[HSE06+D3(BJ)] trigonal TiMo3S4Se4 in P3m1, Cl(S) (site 1 of 4), 1 in every 16 substituted: density of states within about 0.4 eV of the Fermi energy = 0.149 states/eV per atom
[r2SCAN meta-GGA] IrCoPbO6 in P312, neutral Co interstitial, 27-atom cell (remark: doubtful: the cells may be in different spin or electronic states, so their differences needn't come from the stated change): density of states within about 0.4 eV of the Fermi energy = 0.343 states/eV per atom